DFT results

gaseous GeH2(GeH3)⁻, singlet, anion of: (germyl)dihydridogermanium by ωB97X-D3(BJ) -> q_Hirshfeld(central Ge) -0.34 e, Hirshfeld net atomic charge of each hydrogen atom bonded only to the central germanium atom -0.14 e, Hirshfeld charge on the germyl ligand -0.37 e